Simulation summary

We ran DFT (PBEsol) on rhombohedral Al6VGaO12 (R3) and found that its V/N is 8.9 Å^3/atom. We ran rev-vdW-DF2 on CdCoCl4 (C2/m) and found that its V/N is 22.5 Å^3/atom.